Computed values

Cs2MnBr6, thin (111)-oriented layer, ~12 Å thick, indexed on the ordered crystal's axes by LDA -> ionisation energy 5.82 eV